r²SCAN run on ruthenium tetraboride in Pmmn finished: theoretical density = 5.93 g/cm³, energy above the convex hull of competing phases = 98 meV/atom, cohesive energy (E_coh) = 6.28 eV atom⁻¹, D(EF) = 0.05 per eV per atom
the RPA on formation and cohesion (on r2SCAN's orbitals) run on Sc3AsTe2 in R-3m (remark: from grey As) finished: random-phase-approximation (RPA) formation energy = -1.40 eV atom⁻¹
optB86b-vdW run on Ca4S3 in R-3m finished: E_exfol = 93.4 meV/Å^2
r²SCAN run on TaNb2Ru3(101) slab in Pmma finished: WF = 4.00 eV
r2SCAN+D4 run on Dy3NSe3(100) slab in Pnma finished: specific surface energy = 0.48 J/m^2
r²SCAN run on Zr4AlC3 in P63/mmc, dilute P dopant finished: solution energy of P on the C site = -1.37 eV, solution energy of P on the C site at saturation = 1.11 eV, ΔV per P-for-C substitution = 9.7 Å³
r²SCAN run on Ag16Cd7MoSi8O32 in P1 finished: atomic volume = 13.4 Å3/atom
HSE06 run on magnesium phosphide in P-3m1 finished: calculated band gap = 1.85 eV; vs experimental value: Mg3P2 (Ia-3): band gap = 1.6 eV (approximate value)
r²SCAN run on ScPdZn2 in Fm-3m finished: atomic volume = 15.4 Å3/atom
r²SCAN run on TaZn3(110) slab in Pm-3m finished: specific surface energy = 2.24 J/m^2
r²SCAN run on Sc7Si2Te2 in Imm2 finished: enthalpy of formation = -0.87 eV atom⁻¹
HSE06 run on barium antimonate in P-31m finished: calculated Eg (direct) = 4.99 eV